Simulation summary

At the DFT-HSE06 level, interstitial Cl in amorphous In-Ga-Zn oxide (In:Ga:Zn = 1:3:6) (at a site where it rests at charge -1 as a chloride ion, with Cl bonded to Zn at 2.37 Å, Zn at 2.38 Å, Fermi level at the conduction band minimum, against ½Cl2) (remark: a learned potential made the glass; not checked against measurements; one site in one model) shows a formation energy in charge state -1 of -1.31 eV.
According to DFT-r2SCAN, silicon(IV) oxide [P3121, No. 152] (trigonal α-quartz lattice, 1D strain along the (0001) plane normal, transverse lattice vectors frozen) (remark: on a k-mesh that may miss the band edges) has a calculated band-gap energy at 13.5% tensile elongation of 5.63 eV, a calculated band-gap energy at 15% tensile elongation of 5.47 eV, a calculated band-gap energy at 18% tensile elongation of 5.10 eV, a calculated band-gap energy at 21% tensile elongation of 4.70 eV, a calculated band-gap energy at 24% tensile elongation of 4.26 eV and a calculated band-gap energy at 27% tensile elongation of 3.79 eV.
At the DFT (LDA) level, vacancy-compensated Sc-doped Pca2₁ HfO2, Sc on 6.25% of cation sites and vacancies on 1.56% of O sites ((001) film, biaxial strain ε = +3%, one quasi-random cation arrangement in a Hf30Sc2O63 cell) (remark: not checked against measurements) shows a mean static dielectric constant at fixed strain of 24.4, a static relative permittivity εr along the film normal at constant strain of 24.1, a one third of the trace of the optical dielectric tensor of 5.11, a low-frequency dielectric constant along [100], the long axis, at constant strain of 21.0, a static dielectric constant along b at fixed strain of 28.0 and an ε33^S (static, polar axis c) of 24.1.
According to harmonic transition-state theory on rev-vdW-DF2, CH3NH_ads → CH3N_ads + H_ads on silicon-terminated Mo3Si(110) (remark: this method missed its lab check on barriers) has a log10 of the forward rate coefficient in s⁻¹ at 200 °C of 0.5, a log10 of the forward rate coefficient in s⁻¹ at 300 °C of 2.8, a log10 of the forward rate coefficient in s⁻¹ at 400 °C of 4.4 and a log10 of the reverse reaction rate per site in s⁻¹ at unit coverages and 300 °C of 4.5.
According to RPBE, silicon at the coincidence-lattice interface of iridium (111) with the tantalum-terminated (0001) face of WC-type TaN (A = 1.02 nm² per solute, coincidence lattice of 16:13 surface meshes, azimuthal rotation 13.9°, TaN strained by 2.7% and 2.7%) (remark: the same calculation in r2SCAN missed its lab check; an idealized interface, with no sites tried inside the TaN; the conductor would break within itself first) has a Rice-Wang change in work of separation per solute atom, solute on the Ir fracture surface (negative if embrittling) of -0.67 eV.
According to rev-vdW-DF2, an ordered monolayer of the carboxylic acid C9H18O2 (R-COOH → RCOO* + ½ H2, R = octyl) on Ta(110) (clean surface) (1-molecule cell, 4.35 molecules/nm²) (remark: a carboxylate has bent over, and binds through its carbon too) has a number of gauche defects in the tails of 0 per cell, a mean number of adsorbate–substrate bonds of 9 per molecule, a mean d(O_mol–Ta_surf) of 2.32 angstrom and a mean d(C_mol–Ta_surf) of 2.50 angstrom.
According to DFT-PBEsol, the band of the symmetric Ti-O stretch of O bonded to three Ti (mixed with the motion of the slab's own bonds; the 2nd highest in wavenumber of 3 such; 11 modes per cell) on TiN(111), with a full layer of O in the places of the next N (0.9 nm² surface cell) (remark: not checked against measurements; an idealized termination) has an infrared intensity I⊥ (per cell, field perpendicular to the surface plane) of 0.0 km/mol.
At the HSE06 on r2SCAN geometries level, an extra Mo atom in organosilicate glass (SiCOH) with CH2 as a quarter of its bridges (mean over cells' lowest sites) (remark: not checked against measurements; the glass is a bond-switching model) shows a (2+/1+) defect level above the top of the valence band of 1.90 eV and a (1+/0) defect level above the top of the valence band of 3.46 eV.